DFT results

formula; space group; functional; energy of formation [eV/atom]
Ga5P2As3; Imm2; DFT-r2SCAN; -0.5